First-principles data

When monoclinic Rb3Ce2PuSe6 (space group No. 12) is calculated with r²SCAN+rVV10, the average Rb Bader charge is 0.79 e, the average Ce Bader charge is 1.82 e, the average Pu Bader charge is 1.76 e and the average Se Bader charge is -1.29 e. When cubic HfNiRhAl (space group No. 216) is calculated with r2SCAN, the average Hf Bader charge is 1.65 e, the average Ni Bader charge is -0.94 e, the average Rh Bader charge is -2.17 e and the average Al Bader charge is 1.46 e. When monoclinic C12H2Cl2N8O14 (space group No. 14) is calculated with r²SCAN+rVV10, the average C Bader charge is 0.42 e, the average H Bader charge is 0.65 e, the average O Bader charge is -0.54 e, the average N Bader charge is 0.18 e and the average Cl Bader charge is -0.07 e. When monoclinic Fe3PtP8 (space group No. 10) is calculated with r2SCAN, the average Fe Bader charge is 0.39 e, the average Pt Bader charge is -0.20 e and the average P Bader charge is -0.12 e.